Computed values

Calculations on a substitutional S on the site of a threefold N with three Ga neighbours, near the interface between HfO2 and GaN(0001) (1.2 Å inside GaN from interface 2, HfO2/GaN on the (000-1) N face) with DFT-HSE06 (remark: one site in one model; not checked against measurements) yield a passivation reaction energy (negative if exothermic) exchanging atoms with orthorhombic S8 and N2 molecules (Fermi level at mid-gap of GaN) of -1.04 eV.